First-principles data

[HSE06 on r2SCAN geometries] amorphous-phase InGaZnO4, O atom (bonded to 2 In, 1 Ga and 1 Zn; 3.69 Å from the defect) at an O vacancy (charge 0; the missing O was bonded to 1 In and 3 Ga; nearest metals Ga at 1.8 Å, Ga at 2.3 Å, Ga at 2.3 Å, In at 2.4 Å and Ga at 3.6 Å) (remark: such values missed their lab check; a learned potential made the glass; it may ionize in a larger cell): quadrupole coupling C_Q of ¹⁷O = 2.83 MHz